Computed values

Calculations on the Hf2Ga2Al (100) surface (Fdd2, No. 43) (t_film = 11.6 Å) with HSE03 (remark: doubtful: it includes the strain energy of another functional's geometry) yield an E_surf of 1.75 J m-2. Calculations on the Pd2Au8Ag (100) surface (C2/m, No. 12) (t_film = 14.0 Å) with r2SCAN meta-GGA yield an E_surf of 1.38 J m-2. With PBEsol+SOC, we obtain for the (100) surface of VCoPtPd (I-4m2) (3.7 Å film) an E_surf of 2.51 J m-2. Calculations on the PdAuSnSb (11-20) surface (P3m1, No. 156) (t_film = 8.4 Å) with r2SCAN meta-GGA yield an E_surf of 0.75 J m-2. Calculations on the NiAu4Zn3 (110) surface (P4/mmm, No. 123) (t_film = 4.4 Å) with DFT (PBEsol) yield an E_surf of 1.02 J m-2. Calculations on the V3Ga2 (100) surface (P4/mbm, No. 127) (t_film = 6.5 Å) with r²SCAN+SOC (remark: doubtful: it includes the strain energy of another functional's geometry) yield an E_surf of 2.60 J m-2. Calculations on the B11 TiAg (101) surface (P4/nmm, No. 129) (t_film = 8.1 Å) with DFT (PBEsol) yield an E_surf of 1.90 J m-2. With r2SCAN meta-GGA, we obtain for the (11-20) surface of HfNbCN (P3m1) (6.2 Å film) an E_surf of 2.99 J m-2. With PET-MAD-S 1.6 (machine-learned potential), we obtain for the (100) surface of Cs2SnCl2At2 (I4/mmm) (11.1 Å film) an E_surf of 0.14 J m-2. Calculations on the B2NP (100) surface (Pmn2_1, No. 31) (t_film = 4.3 Å) with HISS (remark: doubtful: it includes the strain energy of another functional's geometry) yield an E_surf of 0.88 J m-2. Calculations on the Ag3CuIn (100) surface (Pnma, No. 62) (t_film = 13.9 Å) with r2SCAN meta-GGA yield an E_surf of 1.12 J m-2. With DFT-LDA, we obtain for the (100) surface of Pb3SSeTe (C2/m) (19.5 Å film) (remark: doubtful: it includes the strain energy of another functional's geometry) an E_surf of 0.55 J m-2. Calculations on the GaSb (11-20) surface (R-3m, No. 166) (t_film = 8.7 Å) with DFT-LDA (remark: doubtful: it includes the strain energy of another functional's geometry) yield an E_surf of 0.69 J m-2. With DFT-LDA, we obtain for the Y2ScIn3Se6 (010) surface (C2/m, No. 12) (t_film = 12.0 Å) (remark: doubtful: it includes the strain energy of another functional's geometry) an E_surf of 0.73 J m-2. Calculations on the (110) surface of Sr2Nb2O7 (C2/m) (5.6 Å film) with r²SCAN+D3(BJ) yield an E_surf of 0.75 J m-2. Calculations on the Pd2AgZn6 (10-10) surface (P-62m, No. 189) (t_film = 6.4 Å) with vdW-DF-C09 (remark: doubtful: it includes the strain energy of another functional's geometry) yield an E_surf of 1.81 J m-2.